monoclinic (P21/c) ZrO2 with N on 3.12% of the anion sites and H on 3.12% of the anion sites, stress-free, Zr32O60N2H2 cell | r²SCAN+rVV10 | unit-cell angle β 99.5 degrees | unit-cell volume per cation site 35.15 Å^3
m-ZrO2 (P21/c), polar-phase (011) in-plane lattice, ε∥ = -2%, this phase in its lowest-energy epitaxial orientation | r²SCAN+rVV10 | unit-cell angle β 96.6 degrees | unit-cell volume per cation site 35.74 Å^3 | σin-plane, mean (+ tensile, − compressive) 4.1 GPa
Hf0.5Zr0.5O2 in the monoclinic P21/c phase with cation-site fractions of 3.12% La and 3.12% Gd and a compensating O-site vacancy fraction of 1.56%, stress-free, Hf15Zr15LaGdO63 SQS supercell, one configuration | r²SCAN+rVV10 | unit-cell angle β 98.9 degrees | unit-cell volume per cation site 35.13 Å^3
calcium-doped ZrO2, monoclinic P21/c polymorph, 3.12% cation-site substitution, 1.56% of O sites vacant as compensation, epitaxially strained to the (001) plane of the polar phase at -1% biaxial strain, in its own lowest-energy orientation, single Zr31CaO63 SQS | r²SCAN+rVV10 | unit-cell angle β 98.2 degrees | unit-cell volume per cation site 34.54 Å^3 | σin-plane, mean (+ tensile, − compressive) -5.2 GPa
monoclinic (P21/c) HfO2 with uncompensated vacancies on 4.69% of the O sites, stress-free, Hf32O61 cell | r²SCAN+rVV10 | unit-cell angle β 99.1 degrees | unit-cell volume per cation site 34.02 Å^3
tantalum and nitrogen co-doped monoclinic Hf0.5Zr0.5O2 (P21/c) with cation-site and anion-site dopant fractions of 3.12% and 1.56% respectively, stress-free, Zr16Hf15TaO63N SQS supercell, one configuration | r²SCAN+rVV10 | unit-cell angle β 99.3 degrees | unit-cell volume per cation site 34.61 Å^3
monoclinic ZrO2 (P21/c) with Y on 6.25% of its metal sites, 1.56% of its O sites vacant as charge compensation and an extra 3.12% vacant without it, stress-free, Zr30Y2O61 SQS supercell, one configuration | r²SCAN+rVV10 | unit-cell angle β 99.0 degrees | unit-cell volume per cation site 35.37 Å^3